Calculated properties

[GGA-PBE] orthorhombic NbCoAl intermetallic (#38), uniaxial strain ∥ [010]: +1%: electronic DOS in a window of about ±0.4 eV centered on the Fermi energy = 0.938 states/eV per atom
[LDA] trigonal niobium tungsten selenide (NbWSe4) (#164): electronic DOS in a window of about ±0.4 eV centered on the Fermi energy = 0.388 states/eV per atom